{"compound": "C15H15ClF3NO3S", "space_group": "P-1", "method": "r²SCAN+rVV10", "calculated minimum direct energy gap [eV]": 2.96}